- AuCuNa2Se2 (C2/m): SG4 (remark: without LO-TO splitting) ω_max(Γ) 326 cm-1
- Ba2PbRuS6 (P4/mmm), at 4 GPa: mBEEF DOS near EF (about ±0.2 eV) 0.352 states/eV per atom, largest single-site spin moment (m_max) 1.972 μB